[DFT (PBEsol)] orthorhombic Ag₁₄GaSn in Amm2, Agᵢ×, 32-atom cell, from the pure elements: energy of formation = 2.07 eV
[MACE-MPA-0 (machine-learned potential)] rhombohedral Ba₂TlNbO₆ in R3̄, V_O×, 30-atom cell, from the pure elements: energy of formation = 2.42 eV
[PET-OMat-S (machine-learned potential)] tetragonal Cd₂SnGeAs₄ in I4̄2m, Cuᵢ×, 32-atom cell, from the pure elements: energy of formation = 0.65 eV
[DFT (PBEsol)] Cd3Zn4S4Se3 in R3m, neutral Cd vacancy (site 3 of 3), 42-atom cell, from the pure elements: energy of formation = 3.42 eV
[PET-OMat-S (machine-learned potential)] orthorhombic InGa₄Te₇ in Pmn2₁, V_Te× (site 3 of 4), 24-atom cell, from the pure elements: energy of formation = 1.13 eV
[r²SCAN+rVV10] tetragonal InAl₃P₂As₂ in P4̄m2, As_Al× (next to 2 As and 2 P), 32-atom cell, from the pure elements: energy of formation = 2.84 eV
[r²SCAN+rVV10] rhombohedral ordered InSe₀.₇₅S₀.₂₅ in R3m, V_In× (site 4 of 4), 32-atom cell, from the pure elements (remark: doubtful: it includes the strain energy of another functional's geometry): energy of formation = 2.78 eV
[DFT (PBEsol)] rhombohedral Y₈NSe₃S₃ in R3̄m, Nᵢ×, 30-atom cell, from the pure elements: energy of formation = -1.35 eV
[HSE06 hybrid DFT] Y8Pt3PSe4 in R-3m, neutral Se vacancy (site 2 of 2), 32-atom cell, from the pure elements (remark: doubtful: it includes the strain energy of another functional's geometry): energy of formation = 4.47 eV
[r2SCAN meta-GGA] monoclinic Ti₈C₄O₃ in C2/m, V_Ti× (next to 2 C and 3 O), 30-atom cell, from the pure elements: energy of formation = 2.73 eV
[HSE06 hybrid DFT] monoclinic NiCu₅Al₄ in Cm, V_Cu× (next to 6 Al, 4 Cu and 2 Ni), 30-atom cell, from the pure elements (remark: doubtful: it includes the strain energy of another functional's geometry): energy of formation = 0.89 eV
[DFT (PBEsol)] monoclinic Sc₂Ga₂GeO₈ in C2/m, V_O× (next to 2 Ga and 1 Ge), 26-atom cell, from the pure elements: energy of formation = 5.20 eV
[HSE06 hybrid DFT] Zr2Ti3C5 in R-3m, neutral Zr vacancy, 40-atom cell, from the pure elements (remark: doubtful: it includes the strain energy of another functional's geometry): energy of formation = 10.36 eV
[DFT (PBEsol)] trigonal Nb₂Ru in P3̄m1, V_Nb× (next to 3 Nb and 5 Ru), 54-atom cell, Ru-rich: energy of formation = 2.71 eV
[r²SCAN+rVV10] SnSi2 in P2/m, neutral H interstitial, 24-atom cell, Si-rich (remark: doubtful: it includes the strain energy of another functional's geometry): energy of formation = 1.18 eV
[PBEsol+D3(BJ)] RbMg4Sb3 in P4/mmm, neutral Rb interstitial, 32-atom cell, from the pure elements (remark: doubtful: it includes the strain energy of another functional's geometry): energy of formation = 0.31 eV